crystal, space group, functional, electronic DOS in a window of about ±0.2 eV centered on the Fermi energy [states/eV per atom]
hexagonal Al1 Pd2 Y1, "P63/mmc, hexagonal", rMS-RPBEl, 0.571